Calculated properties

## rhombohedral CuGa4MnSe8 [R3m, No. 160], (0001) biaxial strain, ε = +1.5%
SevenNet-0 (machine-learned potential) results
volume: 22.4 Å³/atom

## tetragonal NS2 [P42nm, No. 102], under 8 GPa pressure
r²SCANh results
theoretical smallest direct gap: 1.792 eV

## tetragonal tungsten(VI) oxide [P4/nmm, No. 129], +1.5% [001]/[100] shear strain
TPSS results
energy relative to the unstrained cell: 0.590 meV/atom
shear stress: 0.890 GPa

## monoclinic Ir3PtAl4 [P2/m, No. 10]
rSCAN results
reflectance at 589 nm: 51.19 %
refractive index at 589 nm: 2.909
extinction coefficient at 589 nm: 2.926
refractive index at 193 nm: 2.186
extinction coefficient at 193 nm: 1.832